DFT results

crystal & space group & case & method & result \\
\hline
Li3Au & Fm-3m & -3% uniaxial strain along [001] & PET-OMAD-S (machine-learned potential) & energy relative to the unstrained cell 0.397 meV/atom; uniaxial stress, positive in tension -0.329 GPa \\
zinc-blende AlAs & F-43m & -1.6% biaxial strain in the (110) plane & PET-OMat-S (machine-learned potential) & energy relative to the unstrained cell 5.331 meV/atom; mean in-plane stress, positive in tension -2.305 GPa \\
TiSiO$_{4}$ (titanium orthosilicate) & I$\bar{4}$m2, #119 & [110] axis strained uniaxially by -1.2% & PET-OMat-S (machine-learned potential) & energy relative to the unstrained cell 1.059 meV/atom; uniaxial stress, positive in tension -2.700 GPa \\
wurtzite ZnS & P63mc & +1.6% biaxial strain in the (0001) plane, other dimensions held & PBE & energy relative to the unstrained cell 4.961 meV/atom; mean in-plane stress, positive in tension 2.479 GPa \\
InAlO$_{3}$ & R3m, #160 & (0001) plane strained biaxially by +2.4% & PBE & energy relative to the unstrained cell 11.55 meV/atom; mean in-plane stress, positive in tension 6.974 GPa \\
chalcopyrite NaPN$_{2}$ & - & (001) plane strained biaxially by +1.5% & PET-OMAD-S (machine-learned potential) & energy relative to the unstrained cell 2.966 meV/atom; mean in-plane stress, positive in tension 2.987 GPa \\
GaAlP2 & P3m1 & +1% biaxial strain in the (0001) plane & PBEsol+D3 & energy relative to the unstrained cell 2.423 meV/atom; mean in-plane stress, positive in tension 1.890 GPa \\
GaBAs$_{2}$ & P$\bar{4}$m2, #115 & (001) plane strained biaxially by -1% & PET-MAD-S 1.6 (machine-learned potential) & energy relative to the unstrained cell 2.149 meV/atom; mean in-plane stress, positive in tension -1.951 GPa \\
KZnAs & P6$_{3}$/mmc, #194 & [0001] axis strained uniaxially by +1.5% & PET-OMat-S (machine-learned potential) & energy relative to the unstrained cell 0.716 meV/atom; uniaxial stress, positive in tension 0.544 GPa \\
diamond (carbon) & - & (001) plane strained biaxially by +0.8% & LCBOP (force field) & energy relative to the unstrained cell 2.578 meV/atom; mean in-plane stress, positive in tension 8.938 GPa \\
B2NP & P-4m2 & +1.5% uniaxial strain along [001] & PBE & energy relative to the unstrained cell 2.755 meV/atom; uniaxial stress, positive in tension 6.747 GPa \\
B1 zirconium(III) nitride & - & (001) plane strained biaxially by +3.6% & PET-OMAD-S (machine-learned potential) & energy relative to the unstrained cell 49.07 meV/atom; mean in-plane stress, positive in tension 16.89 GPa \\
rutile GeO2 & P42/mnm & -3.6% biaxial strain in the (001) plane & SCAN & energy relative to the unstrained cell 37.49 meV/atom; mean in-plane stress, positive in tension -18.14 GPa \\
Sc$_{2}$AlN$_{3}$ & P$\bar{3}$m1, #164 & (10$\bar{1}$0) plane strained biaxially by +1% & PET-OMat-S (machine-learned potential) & energy relative to the unstrained cell 2.840 meV/atom; mean in-plane stress, positive in tension 4.236 GPa \\
AlBAs$_{2}$ & R3m, #160 & (0001) plane strained biaxially by -1.5% & PBE & energy relative to the unstrained cell 5.002 meV/atom; mean in-plane stress, positive in tension -2.883 GPa \\
2H-aluminium nitride & - & uniaxial [11$\bar{2}$0] strain of +1.5%, laterally clamped & PBEsol & energy relative to the unstrained cell 2.671 meV/atom; uniaxial stress, positive in tension 5.497 GPa \\